Calculated properties

A freestanding sheet of GeS (biaxial in-plane strain ε = +1%) was studied in BLYP, where its energy difference ΔE with respect to the unstrained lattice equals 0.829 meV per atom and its mean in-plane stress (σxx + σyy)/2 (negative in compression) equals 0.276 N/m.
LaYO3 (P3m1) (-2.4% biaxial strain in the (0001) plane) was studied in DFT (PBEsol), where its energy difference ΔE with respect to the unstrained lattice equals 14.89 meV per atom and its half-trace of the in-plane stress tensor (compression negative) equals -6.863 GPa.
tetragonal SiS2 (+1.6% (001) biaxial strain, out-of-plane dimension fixed) was studied in DFT (r2SCAN), where its energy difference ΔE with respect to the unstrained lattice equals 1.240 meV per atom and its half-trace of the in-plane stress tensor (compression negative) equals 0.851 GPa.
Within PET-OMAD-S+D3(BJ) (machine-learned potential), orthorhombic CuGaPCl (No. 24) (+2% (100) biaxial strain, out-of-plane dimension fixed) is found to have an energy difference ΔE with respect to the unstrained lattice of 5.781 meV per atom and a half-trace of the in-plane stress tensor (compression negative) of 2.242 GPa.